Computed values

compound	space group	system	theory	remark	result
Ag2IrF6	P42/mnm, #136	-	r²SCAN	has imaginary modes	most negative phonon frequency -644 1/cm; ω_max 577 1/cm
ScV(PO4)2	C2/m, #12	at 600 K	r2SCAN+U	-	lattice thermal conductivity (kL) 6.0 W m⁻¹ K⁻¹; κ_lat without phonon-isotope scattering 6.0 W m⁻¹ K⁻¹; phonon thermal conductivity κph in grains of size 100 nm 4.8 W m⁻¹ K⁻¹; thermal diffusivity due to phonons 1.9 mm²/s; constant-volume heat capacity 3.18 MJ/(m³ K); heat-capacity-weighted anharmonic phonon linewidth as a percentage of frequency 2.8
Ni2GaSbO6	R3, #146	-	r2SCAN+U	-	single-axis rms displacement u_rms (Ni, 0 K) 0.037 Å; single-axis rms displacement u_rms (Ga, 0 K) 0.036 Å; single-axis rms displacement u_rms (Sb, 0 K) 0.028 Å; single-axis rms displacement u_rms (O, 0 K) 0.051 Å
Nb3Bi	Pm-3n, #223	-	r²SCAN	-	Nb-projected ⟨ωph⟩ 170 1/cm; Bi-projected ⟨ωph⟩ 116 1/cm